First-principles data

Compound	Symmetry	experiment	Theory	Result
La2RhPt3Ge4	#115	-	r2SCAN	formation energy -1.02 eV/atom
TlGeVI6	#149	-	r2SCAN+U+rVV10	calculated least direct gap 0.42 eV; calculated band gap with spin-orbit coupling 0.19 eV
Pd5Ag4Au	P4/mmm	-	r2SCAN	states at Fermi level with spin-orbit coupling 0.40 per eV per atom
CoFeRhO4	P4122	CoFeRhO4 (spinel, Fd-3m): refractive index = 3 (ceramic, approximate, visible to near infrared, Kramers-Kronig of reflectance)	r2SCAN+U shifted to the HSE06 gap	refractive index at long wavelengths 2.39; electronic permittivity 5.73; refractive index at 589 nm 2.56; birefringence at long wavelengths 0.015; birefringence at 589 nm 0.026; onset of direct absorption at 1 per μm 2.70 eV